DFT results

PBE+D3(BJ) run on Ta3NbS8 (C2/m), neutral S vacancy (site 1 of 4), 24-atom cell finished: mean outward relaxation of the nearest neighbours around the defect = -0.050 angstrom, largest host-atom relaxation distance = 0.087 angstrom
PBEsol run on Zn₂CaP₂ (P1̄), neutral missing P atom, biaxial ε∥ = +1.5% on (101̄0), 30 atoms/cell finished: mean outward relaxation of the nearest neighbours around the defect = -0.148 angstrom, largest host-atom relaxation distance = 0.295 angstrom
PBEsol run on Ru₂BaP₂ (I4/mmm), neutral missing Ru atom, 25-atom supercell finished: mean outward relaxation of the nearest neighbours around the defect = -0.093 angstrom, largest host-atom relaxation distance = 0.105 angstrom
r2SCAN+D3(BJ) run on Mo₂W₂S₇Se (P3m1), neutral missing Mo atom (site 1 of 2), 36-atom supercell finished: mean outward relaxation of the nearest neighbours around the defect = 0.066 angstrom, largest host-atom relaxation distance = 0.092 angstrom